Q: What does rev-vdW-DF2 on r2SCAN+rVV10 geometries give for lone copper adatom on suspended monolayer graphene with a carbon monovacancy (remark: not checked against measurements; leaving the opening costs more)?
A: The barrier to pass through the sheet from where it lands is 1.13 eV.

Q: What does rev-vdW-DF2 on r2SCAN+rVV10 geometries give for single Ta atom on freestanding monolayer 1H-WS2 with an O_S substitutional defect in the upper face (remark: not checked against measurements; a trap on the path costs more to leave; from below, a trap on the path costs more to leave)?
A: The barrier to pass through the sheet from where it lands (from above) is 3.09 eV and the barrier to pass through the sheet from where it lands (from below) is 1.65 eV.